Computed values

Q: What does DFT (r2SCAN) give for MoRh5 (P-62m)?
A: The bulk modulus K is 291 GPa.

Task: estimate the r2SCAN+U result for MnAlGeO5 (Pnnm).
Answer: bulk modulus K 126 GPa

Q: What does DFT (r2SCAN) give for double perovskite Ba2SmSbO6?
A: The bulk modulus K is 141 GPa.

Task: estimate the DFT (r2SCAN) result for ScInS3 (Fddd).
Answer: bulk modulus K 57 GPa

Task: estimate the DFT-PBEsol result for Sr2NiSi (R3m).
Answer: bulk modulus K 26 GPa

Q: What does DFT (r2SCAN) give for MgRuF6 (R-3)?
A: The bulk modulus K is 29 GPa.

Task: estimate the DFT (r2SCAN) result for perovskite CaOsO3.
Answer: bulk modulus K 199 GPa

Task: estimate the DFT (r2SCAN) result for ScZr4N5 (C2/m).
Answer: bulk modulus K 253 GPa

Task: estimate the DFT-PBEsol result for NbPSe (Immm).
Answer: bulk modulus K 143 GPa

Task: estimate the DFT (r2SCAN) result for Sc3Ge (Pm-3m).
Answer: bulk modulus K 72 GPa

Q: What does DFT (r2SCAN) give for FeCrTeO6 (P42nm)?
A: The bulk modulus K is 211 GPa.

Task: estimate the r2SCAN+U result for NiC2O4 (P21/c).
Answer: bulk modulus K 69 GPa